When orthorhombic ZrCdRbF₇ (Cmcm, orthorhombic) is calculated with r2SCAN, the hole mass (along a) is 14 m_e and the hole mass (along b) is 16 m_e. When monoclinic CeGe₂O₆ (C2/c, monoclinic) is calculated with r2SCAN, the hole mass (at 2° from c) is 7.6 m_e, the hole mass (along b) is 8.9 m_e and the hole mass (at 2° from the normal to the bc plane) is 34 m_e. When monoclinic Pb₂IO₇P (P2₁/c, monoclinic) is calculated with r2SCAN, the hole mass (at 6° from a) is 2.3 m_e, the hole mass (along b) is 4.6 m_e and the hole mass (at 6° from the normal to the ab plane) is 17 m_e. We ran r²SCAN+rVV10 on LaPoCl (P4/nmm) and found that its hole mass (in the ab plane) is 0.35 m_e and its hole mass (along c) is 1.6 m_e. When triclinic TaMnCa₂O₆ (P-1, triclinic) is calculated with r²SCAN+U, the hole mass (at 14° from a) is 3.3 m_e, the hole mass (at 2° from the normal to the ab plane) is 8.3 m_e and the hole mass (at 14° from the normal to the ac plane) is 21 m_e. When monoclinic C₁₄H₁₄Cl₂Zr (C2/c, monoclinic) is calculated with r²SCAN+rVV10, the hole mass (along [101]) is 1.6 m_e and the hole mass (along b) is 2.9 m_e. When orthorhombic Sn₂Pt₂TaSc (Pmn2₁, orthorhombic) is calculated with r2SCAN, the hole mass (along a) is 0.40 m_e, the hole mass (along c) is 0.99 m_e and the hole mass (along b) is 7.4 m_e. When Cd3GeBr8 (R-3m) is calculated with r²SCAN+rVV10, the hole mass (in the ab plane) is 1.8 m_e and the hole mass (along c) is 2.4 m_e. When tetragonal CoAgAsO₄ (I-4, tetragonal) is calculated with r²SCAN+U, the hole mass (in the ab plane) is 3.5 m_e and the hole mass (along c) is 16 m_e. When orthorhombic SnZnLa₂Se₅ (Cmc2₁, orthorhombic) is calculated with r²SCAN+rVV10, the hole mass (along c) is 0.61 m_e, the hole mass (along a) is 0.71 m_e and the hole mass (along b) is 0.74 m_e. We ran r²SCAN+rVV10 on tetragonal TaCs₂SI₅ (I4mm, tetragonal) and found that its hole mass (in the ab plane) is 1.8 m_e and its hole mass (along c) is 0.72 m_e. We ran r²SCAN+rVV10 on monoclinic PON₃H₆ (P2₁/c, monoclinic) and found that its hole mass (at 16° from c) is 3.1 m_e, its hole mass (along b) is 6.3 m_e and its hole mass (at 16° from the normal to the bc plane) is 14 m_e.